Computed values

According to DFT-r2SCAN, the neutral aluminum vacancy (next to 6 Al, 1 Ir and 6 Pd) in rhombohedral IrPd₃Al₄ (R3, no. 146) (32-atom simulation cell, with respect to the elemental phases) has a defect formation enthalpy ΔHf of 2.7 eV.

At the r2SCAN+rVV10 level, neutral chromium on the silver site in rhombohedral Ag₂Cr₃TaS₈ (R3̄m, no. 166) (28-atom simulation cell, with respect to the elemental phases) (remark: doubtful: it includes the strain energy of another functional's geometry) shows a defect formation enthalpy ΔHf of -0.6 eV.

At the DFT-r2SCAN level, neutral aluminum on the yttrium site in tetragonal YAlN₂ (P4̄m2, no. 115) (32-atom simulation cell, with respect to the elemental phases) shows a defect formation enthalpy ΔHf of 0.0 eV.

According to PET-OMat-S (machine-learned potential), neutral nickel on the indium site (site 1 of 2) in tetragonal NiIn₂Te₄ (I4̄, no. 82) (35-atom simulation cell, with respect to the elemental phases) has a defect formation enthalpy ΔHf of 0.8 eV.

At the r2SCAN+D3(BJ) level, neutral aluminum on the copper site in orthorhombic Pt₂CuAl₆ (Immm, no. 71) (36-atom simulation cell, with respect to the elemental phases) shows a defect formation enthalpy ΔHf of 0.8 eV.

According to SevenNet-0 (machine-learned potential), neutral carbon on the sulfur site (next to 6 Ti) in trigonal ZrTi₃C₂S₂ (P3m1, no. 156) (32-atom simulation cell, with respect to the elemental phases) has a defect formation enthalpy ΔHf of 2.6 eV.

At the DFT-PBEsol level, a neutral interstitial helium atom in trigonal KAgHfF₆ (P312, no. 149) (27-atom simulation cell, with respect to the elemental phases) shows a defect formation enthalpy ΔHf of 0.1 eV.

According to r2SCAN+rVV10+SOC, a neutral Y-on-Hf antisite in Y2HfN3 (P-3m1) (24-atom cell, from the pure elements) has a defect formation enthalpy ΔHf of 0.0 eV.

According to DFT-r2SCAN, a neutral phosphorus self-interstitial in monoclinic In₃Al₅PAs₇ (Pm, no. 6) (32-atom simulation cell, with respect to the elemental phases) has a defect formation enthalpy ΔHf of 3.2 eV.

At the DFT-r2SCAN level, a neutral Cs vacancy in CsK2Cu3Sb2 (R-3m) (32-atom cell, from the pure elements) (remark: doubtful) shows a defect formation enthalpy ΔHf of 1.9 eV.

At the MS0 level, a neutral interstitial boron atom in cubic V₆IrAu (Pm3̄, no. 200) (32-atom simulation cell, with respect to the elemental phases) (remark: doubtful: it includes the strain energy of another functional's geometry) shows a defect formation enthalpy ΔHf of 1.8 eV.

At the DFT-PBEsol level, neutral vanadium on the zirconium site in rhombohedral Zr₂VCo₃ (R3̄m, no. 166) (24-atom simulation cell, with respect to the elemental phases) shows a defect formation enthalpy ΔHf of 0.9 eV.

According to DFT-HSE06, the neutral aluminum vacancy (site 2 of 4) in trigonal InGaAl₄P₆ (P3m1, no. 156) (36-atom simulation cell, with respect to the elemental phases) (remark: doubtful: it includes the strain energy of another functional's geometry) has a defect formation enthalpy ΔHf of 5.7 eV.

At the PET-OMAD-S (machine-learned potential) level, a neutral Pd vacancy (next to 2 Cu and 10 Pd) in Pd7Cu (Fm-3m) (32-atom cell, Pd-rich) shows a defect formation enthalpy ΔHf of 1.5 eV.

According to DFT-HSE06, a neutral Rh-on-Ag antisite in Ba8RhPtAg2 (P2/m) (24-atom cell, from the pure elements) (remark: doubtful: it includes the strain energy of another functional's geometry) has a defect formation enthalpy ΔHf of -0.2 eV.

At the DFT-HSE06 level, the neutral boron vacancy in monoclinic Ba₂CaPt₇B₂ (C2/m, no. 12) (36-atom simulation cell, with respect to the elemental phases) (remark: doubtful: it includes the strain energy of another functional's geometry) shows a defect formation enthalpy ΔHf of 1.5 eV.